First-principles data

Ti at the Σ5 (310)[001] symmetric tilt grain boundary in fcc Ir, 1.07 solute atoms per nm² by RPBE (remark: the same calculation in r2SCAN missed its lab check) → min. E_seg, E(most stable segregation site) − E(most stable site in bulk Ir) -0.21 eV